DFT results

Compound  Symmetry  Case  Method  Strain energy per atom [meV atom⁻¹]  Average in-plane normal stress (+ tensile, − compressive) [GPa]
Al6Cu2NiPt  P3m1, #156  (0001) biaxial strain, ε = -0.5%  EAM (force field)  0.364  -0.718